DFT results

adsorbate-free Ru(10-10), recoil ejection of Ru from the surface, kick 25° from the outward normal at a random open azimuth to the Ru atom, which has 8 Ru-Ru bonds to the surface and is outermost, 0.92 nm² cell at 0 K; r²SCAN (remark: this method missed its lab check on differences between elements' cohesive energies; r2SCAN probably overstates the slab's magnetism); frozen-atom removal energy (to take neutral Ru far away with every atom frozen) 7.68 eV
the second transition state in the aqueous cleavage of the Si-N bond of Si(NH2)2(OH)-NHSiH3 (a cluster model of silicon nitride) by H3PO4, 3 further explicit waters, etchant at 1 mol/L, associative path; at this point: 2 H transfers; ωB97M-V/SMD//B3LYP-D4; Si-N Wiberg bond order (bond to the leaving group) 0.78; intrinsic atomic orbital charge on the central Si 1.77 e; intrinsic atomic orbital charge on the leaving N -1.18 e
a single Bi adatom on bare AlN(10-10); transition-state theory on HSE06//r2SCAN+rVV10 with r2SCAN+rVV10's prefactor (remark: the same calculation in r2SCAN+rVV10 missed its lab check on barriers; assumes that the spin changes freely along the path); rate per path of hopping in the easiest direction (25 °C) 51 s⁻¹; rate per path of hopping in the easiest direction (100 °C) 6500 s⁻¹; rate per path of hopping in the easiest direction (250 °C) 1.7e+06 s⁻¹; rate per path of hopping in the easiest direction (400 °C) 3.6e+07 s⁻¹
β-Si3N4 (P63/m), silicon-site germanium complexed with silicon-site phosphorus, net spin 1 μB at charge -2 and 0 μB at charge -3; r²SCAN (remark: it has rearranged away from the named sites; one charge is never the lowest (negative U); the pair isn't bound at some charges; such values missed their lab check); relaxation energy (charge -2, from the geometry of charge -3) 1.30 eV; Huang Rhys factor (charge -2, from the geometry of charge -3) 27; effective phonon energy (charge -2, along the -2/-3 configuration coordinate) 43 meV; relaxation energy (charge -3, from the geometry of charge -2) 1.27 eV; Huang Rhys factor (charge -3, from the geometry of charge -2) 22; effective phonon energy (charge -3, along the -2/-3 configuration coordinate) 51 meV